DFT results

Crystal & Symmetry & Theory & Stiffness coefficient c44 [GPa] & Stiffness coefficient c55 [GPa] & Stiffness coefficient c66 [GPa] & Stiffness coefficient c15 [GPa] & Stiffness coefficient c25 [GPa] & Stiffness coefficient c35 [GPa] \\
\hline
CrMnO6Y2 & P21/c & r2SCAN+U & 103 & 114 & 87.6 & -0.3 & -2.1 & 3.1 \\